Computed values

According to HSE06, an O vacancy near the interface of nitrided SiO2 on 4H-SiC(11-20) (layer: amorphous SiO₂, distance from interface 1: 2.0 Å, bonded atoms: 2 Si) (remark: one site in one model; a metastable level; this method missed its lab check) has a transition level above valence band of 4H-SiC (+2/+1) of 0.59 eV, a transition level below conduction band of 4H-SiC (+2/+1) of 2.54 eV, a transition level above valence band of amorphous SiO2 (+2/+1) of 3.14 eV and a transition level below conduction band of amorphous SiO2 (+2/+1) of 4.34 eV.